| crystal | space group | system | theory | remark | net spin moment of the cell [μB] | largest spin moment on one atom [μB] |
|---|---|---|---|---|---|---|
| trigonal Cd$_{5}$HgS$_{2}$Se$_{4}$ | P3 | sulfur-site antimony (Sb$_\text{S}$) (next to 3 Cd and 1 Hg), 16.7% Sb | optB86b-vdW | doubtful: the moment doesn't fit the electron count, so bands are partly filled on this k-mesh | 0.501 | 0.093 |